- exit-channel complex of the gas-phase TaBr<sub>5</sub> + AlH<sub>3</sub> → TaHBr<sub>4</sub> + AlH<sub>2</sub>Br ligand exchange, spin singlet: ωB97X-D3(BJ) MBO of the extra Br–Al bond between the two reactants 0.69, Hirshfeld fragment charge (first reactant) -0.01 e